DFT results

Within r²SCAN, orthorhombic beryllium mercury cadmium sulfide (BeHgCdS3) [Imm2] is found to have a strong-absorption edge at α = 10 × 10⁴ cm⁻¹ of 2.622 eV, a R at 589 nm of 22.53 %, a n(589 nm) of 2.794, an imaginary part of the refractive index at 589 nm of 0.178, a n(193 nm) of 2.741 and an imaginary part of the refractive index at 193 nm of 1.196.

Within PBEsol, MoCrIr6 [P4/mmm] (-3% uniaxial strain along [100]) is found to have a c of 3.863 Å, a mass per unit volume of 19.74 g/cm³, a ⟨dNN⟩ of 2.612 Å, a shortest center-to-vertex distance in the Mo coordination polyhedron of 2.619 Å, a distance from Mo to its farthest first-shell neighbor of 2.704 Å and a strain averaged over the two transverse directions of 0.662 %.

rhombohedral yttrium cobalt manganese oxide (Y2CoMnO6) [R-3] was studied in vdW-DF-cx, where its DOS within ~0.2 eV of EF equals 0.198 states/eV per atom, its spin polarization around the Fermi energy equals 88.38 % and its maximum site-projected spin moment equals 2.984 μ_B.

tetragonal Ga2PdRh2MnTi2 [P-4m2] was studied in HSE12+SOC, where its average volume per atom equals 13.7 Å^3/atom.

Within HSE06, Ag6SnSO8 [I41/amd] (+1% biaxial strain in the (110) plane) is found to have a theoretical lowest direct bandgap of 0.556 eV.

Within PBEsol, rhombohedral Co3RuGeSi3 [R3] (-2% biaxial strain in the (0001) plane) is found to have a lattice parameter along the a axis of 6.225 Å, a c of 8.066 Å, a mass per unit volume of 8.000 g/cm³, a ⟨dNN⟩ of 2.312 Å, a shortest center-to-vertex distance in the Co coordination polyhedron of 2.298 Å and a distance from Co to its farthest first-shell neighbor of 2.873 Å.

trigonal ZrHfSiO6 [P3m1] (on the lattice of HfZrTiO6) was studied in r²SCAN+rVV10, where its electron band mass equals 1.58 m_e.

tetragonal ordered LuSe0.8S0.2 [I4/mmm] was studied in HSE06, where its average volume per atom equals 21.8 Å^3/atom.